Q: What does HSE06 on r2SCAN+rVV10 geometries give for Pca2₁ Hf0.5Zr0.5O2:N (3.12% anion-site substitution, 1.56% of O sites vacant for charge compensation) ((111) layer, 0% biaxial strain, one quasi-random Hf16Zr16O61N2 structure, lowest polarization-inversion path found with no constraint on the path, 32 formula units)?
A: The theoretical bandgap (at the transition state) is 4.9 eV.